Calculated properties

We ran r2SCAN+rVV10 on Bi₂Mn₂Ba₂O [P6₃/mmc] and found that its Vzz(Mn) is -4.81 ×10²¹ V/m², its asymmetry parameter of the electric field gradient at Mn is 0.02, its magnitude of e²qQ/h at the Mn site is 38.4 MHz, its highest Mn NQR frequency is 11.5 MHz, its Vzz(Bi) is -18.9 ×10²¹ V/m² and its asymmetry parameter of the electric field gradient at Bi is 0.01. When TiMoGa6 [P4/mmm] is calculated with r2SCAN, the Vzz(Ti) is -1.84 ×10²¹ V/m², the asymmetry parameter of the electric field gradient at Ti is 0.00, the magnitude of e²qQ/h at the Ti site is 11.0 MHz, the highest Ti NQR frequency is 2.35 MHz, the Vzz(Mo) is -10.7 ×10²¹ V/m² and the asymmetry parameter of the electric field gradient at Mo is 0.00. We ran r2SCAN on AlNi₃Si₂ [P3̄m1] and found that its Vzz(Al) is -0.64 ×10²¹ V/m², its asymmetry parameter of the electric field gradient at Al is 0.00, its magnitude of e²qQ/h at the Al site is 2.25 MHz, its highest Al NQR frequency is 0.676 MHz, its Vzz(Si) is 0.85 ×10²¹ V/m² and its asymmetry parameter of the electric field gradient at Si is 0.00. We ran r2SCAN on CuPd₃Mg₂ [P3̄m1] and found that its Vzz(Mg) is 0.12 ×10²¹ V/m², its asymmetry parameter of the electric field gradient at Mg is 0.00, its magnitude of e²qQ/h at the Mg site is 0.598 MHz, its highest Mg NQR frequency is 0.179 MHz, its Vzz(Cu) is -0.29 ×10²¹ V/m² and its asymmetry parameter of the electric field gradient at Cu is 0.00. We ran r2SCAN on Li3GaAs2 [Ibam] and found that its Vzz(Ga) is 1.73 ×10²¹ V/m², its asymmetry parameter of the electric field gradient at Ga is 0.01, its magnitude of e²qQ/h at the Ga site is 7.17 MHz, its highest Ga NQR frequency is 3.58 MHz, its Vzz(As) is -13.8 ×10²¹ V/m² and its asymmetry parameter of the electric field gradient at As is 0.30. We ran r2SCAN+rVV10 on RbK2NaBr4 [Cmcm] and found that its Vzz(Rb) is -1.70 ×10²¹ V/m², its asymmetry parameter of the electric field gradient at Rb is 0.14, its magnitude of e²qQ/h at the Rb site is 5.50 MHz, its highest Rb NQR frequency is 2.76 MHz, its Vzz(K) is 0.78 ×10²¹ V/m² and its asymmetry parameter of the electric field gradient at K is 0.23. We ran r2SCAN+rVV10 on CaBa₂Cl₆ [Immm] and found that its Vzz(Ba) is -1.07 ×10²¹ V/m², its asymmetry parameter of the electric field gradient at Ba is 0.67, its magnitude of e²qQ/h at the Ba site is 6.13 MHz, its highest Ba NQR frequency is 3.29 MHz, its Vzz(Ca) is -0.58 ×10²¹ V/m² and its asymmetry parameter of the electric field gradient at Ca is 0.58. We ran r2SCAN on Cu₂RbCs₃F₉ [P3̄m1] and found that its Vzz(Rb) is -5.21 ×10²¹ V/m², its asymmetry parameter of the electric field gradient at Rb is 0.27, its magnitude of e²qQ/h at the Rb site is 16.8 MHz, its highest Rb NQR frequency is 8.51 MHz, its Vzz(Cu) is -13.4 ×10²¹ V/m² and its asymmetry parameter of the electric field gradient at Cu is 0.05.